DFT results

a mean-field microkinetic model on rev-vdW-DF2 (worse than guessing on published processes) gives the Pt(CH₃)₂(CO)₂/SiH₃Cl thermal ALD process for PtSi on Si-terminated PtSi(011) (b < a < c) (doses: 10 Pa for 2 s then 100 Pa for 10 s, with 5 s purges) (remark: this model missed its lab check; growth from the precursor alone may be false; the model has no sink for the precursor's carbon, so any that stays limits growth; some by-products' volatility is assumed; saturation is unsure, as dense layers rebuild the surface; no growth of PtSi, with solid SiC favoured; that may be false, as this functional puts deposition too far uphill) a net number of Pt atoms deposited per unit area per cycle at 100 °C of 0.00 atoms/nm² and a net number of Si atoms deposited per unit area per cycle at 100 °C of 0.00 atoms/nm².